Simulation summary

TiSi₂(001) (Strukturbericht C54, clean surface), Sn atom (in Cl2Sn; bonded to 2 Cl, and to 2 Si and 2 Ti of the surface) of reacted SnCl4 (split into Cl2Sn (on Si and Ti) and 2 × Cl (on Ti)), coverage 0.64 × 10¹⁴ cm⁻² by PBEsol ΔSCF on r²SCAN+rVV10 geometries (remark: not checked against measurements; the thin slab distorts; the surface is metastable, as it has a lower form; other products may be lower) → XPS chemical shift of Sn 3d5/2 vs. Sn bonded to 4 Cl in SnCl₄(g) (adsorbate-free surface work function added) -5.63 eV
a-InGaZnO₄ (6.9 OH/nm²), Sn atom (in C5H14NOSn; bonded to O, C and N, and to 2 O of the surface) of the adsorbed product of the step O-Sn(iPr)(NMe2)2* + H2O → O-Sn(iPr)(NMe2)(OH)* + HNMe2 (earlier: Sn(iPr)(NMe2)3 binds at O-H and loses NMe2 as HNMe2), coverage 0.86 × 10¹⁴ cm⁻² by HSE06 ΔSCF on r²SCAN+rVV10 geometries (remark: not checked against measurements; one small patch, and a learned potential made the glass; the surface is metastable, as it has a lower form; the product may have lower forms) → core-level Sn 3d5/2 binding-energy shift (relative to Sn bonded to 3 N and C in gaseous Sn(iPr)(NMe2)3) -0.07 eV